Computed values

compound	theory	formation energy [eV/atom]	experiment
fluorite-type copper dialuminide	PET-OMAD-S (machine-learned potential)	-0.18	CuAl2 (I4/mcm): formation enthalpy = -9.75 kcal/mol (298 K)